formula	space group	system	functional	remark	result
a-Ga-Zn-O (cation ratio Ga:Zn = 1:1)	-	O atom (neighbours Ga at 1.81 Å (which has 4 O), Zn at 1.99 Å (4 O), Zn at 2.01 Å (3 O); 2.86 Å from the defect) at an O vacancy holding one H (charge 0; as H on metal; the missing O was bonded to 1 Ga and 3 Zn; nearest metals Ga at 1.9 Å, Zn at 2.4 Å, Zn at 2.6 Å, Ga at 2.8 Å and Zn at 2.9 Å)	r²SCAN	a learned potential made the glass; this form is never the stable one in HSE06	s contribution to the local spin moment in the PAW sphere 0.005 electrons; p component of the local spin magnetization in the PAW sphere 0.067 electrons
TiN	Fm-3m	in tension along [100], other stresses relaxed	r²SCAN	not checked against measurements; in r2SCAN an instability sets in before the peak	engineering strain at the peak of the tensile stress–strain curve 15 %
monoclinic HfO2	P21/c	Cr on Hf's site, charge -1, spin 3/2, about C1 symmetry	PBEsol on HSE06 geometries	-	spin population summed over all Cr atoms 2.81 electrons; spin population summed over all Hf atoms 0.04 electrons; spin population summed over all O atoms 0.15 electrons
ZrF3-NHZr(OH)3 + HCl reaction in water (Zr–N cleavage, cluster model of an oxidized Zr nitride surface)	-	explicit solvation by 3 extra waters, 1 molar etchant in preassociated form, bond from metal to entering group formed first	r²SCAN-D4/SMD//B3LYP-D4	this method missed its lab check; includes the metal's uptake of water; the metal may hold too few waters; forms with a further bridge, which can be much lower, were left out	relative Gibbs energy of the pre-reactive complex (25 °C, separated reactants as zero) -165.3 kJ mol⁻¹; G_rel of the 1st TS (forming Zr–Cl bond, 25 °C, zero at separated reactants) -139.1 kJ mol⁻¹; free energy at 25 °C of the intermediate with the bond unbroken and a new non-aqua ligand on the metal centre, relative to the isolated reactants -187.4 kJ mol⁻¹; free energy of the second transition state (Zr–N bond breaking) relative to the isolated reactants at 25 °C -127.7 kJ mol⁻¹; relative free energy of the product complex (PC) at 25 °C, with the sum of the isolated reactants set to zero -230.2 kJ mol⁻¹
dissociative (e,2e) ionization of gas-phase CoF2(NH2) to NH2⁺ and neutral CoF2	-	-	ωB97M-V//ωB97X-D3(BJ)	not checked against measurements	thermochemical threshold Eth(0 K) 12.62 eV
reaction Ti(CH3CH(CH2)O)(CH3CH(CH3)O)* → Ti(CH3CH(CH3)O)* + CH3CH(CH2)O* on Si/Ti-terminated C54-TiSi2(131) (axes a < b < c)	-	-	RPBE//rev-vdW-DF2	the barrier may be too low, as DFT didn't follow the whole path	barrier height from the adsorbed reactant to the transition state 1.64 eV
4H-SiC	-	B-B pair (B_Si–B_Si), 4H polytype, 0 charge state, Si site with 4 C neighbors at 1.89–1.90 Å	r²SCAN	-	atoms-in-molecules (AIM) charge of one carbon atom 1.5 Å from the defect's center -1.91 e; average net Bader charge of 2 carbon atoms at a distance of 2.1 Å from the defect centre -2.60 e; average net Bader charge of 2 carbon atoms at a distance of 2.4 Å from the defect centre -2.58 e; atoms-in-molecules (AIM) charge of one silicon atom 2.4 Å from the defect's center 2.69 e; atoms-in-molecules (AIM) charge of one silicon atom 2.5 Å from the defect's center 2.69 e; atoms-in-molecules (AIM) charge of one carbon atom 3.0 Å from the defect's center -2.59 e
one excess H2O in molecular or dissociated (2 OH) form in a-InGaZnO (In/Ga/Zn = 4/2/3)	-	at a site beside a void where it rests at charge 0 as two hydroxyls, with O bonded to Zn at 2.02 Å, In at 2.18 Å, In at 2.43 Å, and O bonded to Zn at 2.01 Å, Zn at 2.07 Å, In at 2.42 Å	DD-PBE0	a learned potential made the glass; not checked against measurements, and a related check on crystals missed; one site in one model	total energy of the two-hydroxyl configuration minus that of the molecular configuration -0.38 eV